Calculated properties

LiYGe2Se4 (Cm) was studied in r²SCAN, where its magnetic moment equals 0.00 μB per atom.

Within r²SCAN, the (102) surface of cotunnite HfO2 (Pnma) is found to have a surface energy of 1.49 J/m².